Computed values

Calculations on Sr-site co-doped Ruddlesden-Popper Sr3Ti2O7 (1 La + 1 Na per 2-formula-unit cell) (space group P1, fully optimized lattice, most stable atomic arrangement found) with r2SCAN+rVV10 (remark: not checked against measurements) yield an effective coordination number of La of 11.2, a maximum displacement d_max of La from its ideal site of 0.07 Å, an average distance from Na to its bonded neighbors of 2.674 Å, a min. Na bond length of 2.480 Å, an effective coordination number of Na of 8.4 and a maximum displacement d_max of Na from its ideal site of 0.08 Å.